underdense amorphous InGaZnO₄ of density 5.53 g/cm³, Zn atom (bonded to 4 O at 1.94 to 2.16 Å), no defects, quench #4
functional: LAK on r2SCAN geometries
remark: such values missed their lab check; a learned potential made the glass
quadrupole coupling C_Q of ⁶⁷Zn: -22.3 MHz